With HSE06 hybrid DFT, we obtain for Mg on Si's site next to interstitial Li in α-quartz SiO2 (space group P3221) (charge 0, spin 1/2, about C1 symmetry, nucleus: Si with 4 O at 1.59 to 1.67 Å, 1.67 Å from the atom with the most spin) (remark: the isotropic part lacks core polarization) an isotropic ²⁹Si hyperfine coupling a of 34.3 MHz and an axial ²⁹Si hyperfine coupling b (A∥ = a + 2b) of -0.84 MHz.
With HSE06 hybrid DFT, we obtain for S on C's site next to vanadium (V, which isn't a vacancy) on Si's site in 4H-SiC (space group P63mc) (4H polytype, charge +1, spin 1, on the quasi-cubic site of C and the quasi-cubic site of Si, about C3v symmetry, nucleus: Si with 4 C at 1.84 to 1.90 Å, 3.16 Å from the atom with the most spin, mean of 6 alike) (remark: the isotropic part lacks core polarization) an isotropic ²⁹Si hyperfine coupling a of -5.82 MHz and an axial ²⁹Si hyperfine coupling b (A∥ = a + 2b) of -0.55 MHz.
Calculations on Pd on Si's site in beta-Si3N4 (space group P63/m) (charge -1, spin 3/2, about Cs symmetry, nucleus: Si with 4 N at 1.68 to 1.74 Å, 3.09 Å from the atom with the most spin) with PBEsol on HSE06 geometries (remark: the ground state is unsure; the isotropic part lacks core polarization) yield an isotropic ²⁹Si hyperfine coupling a of 0.69 MHz and an axial ²⁹Si hyperfine coupling b (A∥ = a + 2b) of -0.41 MHz.
With r2SCAN on HSE06 geometries, we obtain for In on Si's site next to interstitial Cr in diamond cubic Si (space group Fd-3m) (charge +1, spin 2, about Cs symmetry, nucleus: Si with 3 Si at 2.34 to 2.36 Å, 1 In at 2.67 Å and 1 Cr at 2.71 Å, 2.71 Å from the atom with the most spin, mean of 2 alike) (remark: the isotropic part lacks core polarization) an isotropic ²⁹Si hyperfine coupling a of 8.34 MHz and an axial ²⁹Si hyperfine coupling b (A∥ = a + 2b) of 2.83 MHz.
With r2SCAN on HSE06 geometries, we obtain for the vacancy–gallium complex (V(Si)–Ga(Si)) in zinc-blende Si0.5Ge0.5 (an ordered alloy, charge 0, spin 1/2, about C1 symmetry, nucleus: Si with 4 Ge at 2.38 to 2.40 Å, 2.4 Å from the atom with the most spin) (remark: the isotropic part lacks core polarization) an isotropic ²⁹Si hyperfine coupling a of -11.0 MHz and an axial ²⁹Si hyperfine coupling b (A∥ = a + 2b) of -4.07 MHz.
Calculations on Al on Si's site next to Si on Hf's site in HfSiO4 (space group I41/amd) (charge 0, spin 1/2, about C1 symmetry, nucleus: Si with 6 O at 1.78 to 1.93 Å and 1 Si at 2.62 Å, part of the defect, 1.78 Å from the atom with the most spin) with r2SCAN on HSE06 geometries (remark: a lower, rearranged state exists; the isotropic part lacks core polarization) yield an isotropic ²⁹Si hyperfine coupling a of 20.9 MHz and an axial ²⁹Si hyperfine coupling b (A∥ = a + 2b) of -0.32 MHz.
With DD-PBE0 on HSE06 geometries, we obtain for La on Hf's site next to Si on Hf's site in HfO2 (space group Pca21) (charge 0, spin 1/2, about C1 symmetry, nucleus: Si with 4 O at 1.66 to 1.70 Å, part of the defect, 3.01 Å from the atom with the most spin) (remark: a lower, rearranged state exists; the electron may be partly the host's own; the isotropic part lacks core polarization) an isotropic ²⁹Si hyperfine coupling a of 11.8 MHz and an axial ²⁹Si hyperfine coupling b (A∥ = a + 2b) of -0.42 MHz.
Calculations on the tungsten–silicon complex (W(Hf)–Si(Hf)) in ordered Hf0.5Zr0.5O2 (space group Pc) (polar orthorhombic phase, Hf and Zr in alternate (001) planes, charge 0, spin 1, about C1 symmetry, nucleus: Si with 4 O at 1.65 to 1.70 Å, part of the defect, 4.15 Å from the atom with the most spin) with PBEsol on HSE06 geometries (remark: the isotropic part lacks core polarization) yield an isotropic ²⁹Si hyperfine coupling a of -1.40 MHz and an axial ²⁹Si hyperfine coupling b (A∥ = a + 2b) of -0.28 MHz.